Calculated properties

- ScBr3 + Al(CH3)2Cl → ScBr2Cl + Al(CH3)2Br (gas-phase ligand exchange): ωB97X-D3(BJ) reacting Sc-Br bond length in reactant 1 2.41 Å, first-reactant Mayer bond order for the Sc–Br bond that undergoes reaction 1.12, Hirshfeld charge of Sc in the first reactant 0.59 e, length of the aluminum–chlorine bond that reacts in the second reactant 2.11 Å, Al-Cl Mayer BO (reacting bond, reactant 2) 1.14, Hirshfeld charge on Al in the second reactant 0.58 e
- reactant-side complex (gas-phase insertion, ScBr3 + SiCl2 → Sc(SiBrCl2)Br2), calculated as a singlet: ωB97X-D3(BJ) Sc-Br internuclear distance for the bond broken in going from reactants to products 2.56 Å, MBO of the Sc–Br bond that breaks in the reaction 0.63, d(Sc–Si) for the bond formed by the reaction 3.40 Å, Mayer bond order of the Sc–Si bond formed in the reaction 0.05, d(Si–Br) for the bond formed by the reaction 2.52 Å, Mayer bond order of the Si–Br bond formed in the reaction 0.65
- entrance complex for the ScBr2 + SiH3Br abstraction channel of the gas-phase ScBr3 + SiH3 reaction, 2S+1 = 2: ωB97X-D3(BJ) Sc-Br internuclear distance for the bond broken in going from reactants to products 2.47 Å, MBO of the Sc–Br bond that breaks in the reaction 0.88, d(Si–Br) for the bond formed by the reaction 2.93 Å, Mayer bond order of the Si–Br bond formed in the reaction 0.26
- protolytic elimination of HBr from ScBr3 + N2H4 to form Sc(NH2NH)Br2 in the gas phase: ωB97X-D3(BJ) reacting Sc-Br bond length in reactant 1 2.41 Å, first-reactant Mayer bond order for the Sc–Br bond that undergoes reaction 1.12, Hirshfeld charge of Sc in the first reactant 0.59 e, length of the hydrogen–nitrogen bond that reacts in the second reactant 1.02 Å, H-N Mayer BO (reacting bond, reactant 2) 0.99